DFT results

[WC] Al1 B1 N1 P1 (P3m1), (11-20) facet, slab thickness = 7.9 Å: ionization energy = 5.2 eV